According to DD-PBE0 on HSE06 geometries, a nearest-neighbor Mg(Zr)–Y(Zr) pair in monoclinic O2Zr (q = 0, S = 1/2, approximately C1 symmetry) has a total magnesium spin population of 0.00 electrons, a total oxygen spin population of 1.01 electrons, a total yttrium spin population of 0.00 electrons and a total zirconium spin population of -0.01 electrons.
According to B2GP-PLYP-D3(BJ)//ωB97X-D3(BJ), gaseous Co(NH2)(chd) (name: amido(1,3-cyclohexadiene)cobalt) (remark: not checked against measurements; a ground state's spin is unsure; spin-contaminated; this method's vertical and adiabatic electronic energies are in an impossible order, so at least one is poor) has a vertical first electron affinity of 0.77 eV and an adiabatic electron affinity EA_ad of 0.65 eV.
At the DFT-HSE06 level, a nearest-neighbor Ca(Ga)–P(N) pair in wurtzite GaN in P63mc, hexagonal (total spin moment of 1 μB in the +2 charge state and 0 μB in the +1 charge state, with a metastable structure in the +2 charge state) (remark: it has rearranged away from the named sites; one charge is never the lowest (negative U)) shows a ΔQ in the one-dimensional configuration coordinate diagram (+2/+1) of 2.21 amu^½ Å and a largest atomic displacement between the +2 and +1 charge states of 0.18 Å.
According to rev-vdW-DF2, Al(C2H5)3* on acac-precovered Al3Sc(111) (mixed Al–Sc termination, 2.5 acac ligands/nm²) (2.03 nm² cell, acac: acetylacetonate) (remark: this method missed its lab check on clean surfaces; the clean surface's cell may differ in width) has a weakening of adsorption relative to the clean surface (positive if weaker) of 0.19 eV.
According to DFT-HSE06, a nearest-neighbor Cd(Zn)–Va(Zn) pair in sphalerite (SZn) (at the energy minimum of the migration path) (remark: a rival form or path lies close; not checked against measurements) has a relaxation volume in charge state -2 with the Fermi level at the valence band maximum of 2.0 Å^3 and a relaxation volume at charge -2, Fermi level at the bottom of the conduction band of -18.2 Å^3.
According to LAK on r2SCAN geometries, an O atom (bonded to 3 Ga at 1.88 to 1.94 Å) (the lower in coupling of 2 such) in non-crystalline Ga2O3 (quenched, defect-free, sample ID 7) (remark: such values missed their lab check; a learned potential made the glass) has a ¹⁷O QCC (C_Q) of 5.75 MHz.
According to DFT-r2SCAN, a regular Si-O bond near the interface of SiO2 on Si(001) (0.7 Å into the amorphous SiO2 from interface 1, total charge 0, reaction: among the atoms of Si-O + HF, a step that breaks F-H and forms Si-F and O-H) (remark: one path at one site in one model; a more direct path may be much lower; not checked against measurements) has a reverse activation energy of 0.39 eV.
According to DFT-r2SCAN, an unsupported (100) film with a thickness of 1.1 nm, made of NTa in Fm-3m, cubic (number of atomic layers N = 5) has an electronic density of states at the Fermi energy, N(EF) of 0.498 states/(eV atom).
At the DD-PBE0 on HSE06 geometries level, F on O's site next to Zr on Al's site in alpha-Al2O3 in R-3c (charge +1, spin 1/2, about C1 symmetry, nucleus: Al with 5 O at 1.76 to 2.00 Å, 2.9 Å from the atom with the most spin) shows a quadrupole coupling constant CQ(²⁷Al) of 5.48 MHz and a site spin magnetisation (Voronoi-cell integration) of 0.033 electrons.
According to r2SCAN on r2SCAN+rVV10 geometries, a surface Si atom (bonded to 3 Co and 3 Si, and to F of the adsorbate; level with the adsorbate-free surface's top heavy atom; one of 2 alike) beside intact adsorbed TaF5 on bare CoSi2(111), ending in a Si-Co-Si trilayer (coverage 0.91 per nm²) (remark: partly dissociated, with a bond stretched by over 18%) has a Bader atomic charge q(Si) in the electronic ground state of 1.11 e and a Bader charge of Si with the core hole (hole charge included) of 0.26 e.
At the RPBE//rev-vdW-DF2 level, Cl transfer to the surface (SiH3Cl* → SiH3* + Cl*) on the Si-terminated (112) slab of tetragonal MoSi2 with a preadsorbed Br layer of 6.5 atoms nm⁻² (1.24 nm² surface supercell) (remark: the surface itself rearranges; the layer has a lower arrangement that the search missed; the barrier may be too high, as the path starts above the reactants' lowest state; the layer rearranges into a higher form than its reference, and a lower one may exist; the reactant is unbound in this method, so this means little) shows a barrier height from the adsorbed reactant to the transition state of 2.76 eV.
According to DFT-r2SCAN, an Al(Zr) center in Si2Zr in Cmcm, orthorhombic has a net Bader charge of aluminum of 1.78 e, a local magnetic moment on Al of 0 μB, a trace of the relaxation volume tensor of -1.2 Å^3 and a closest Al-Si contact of 2.62 Å.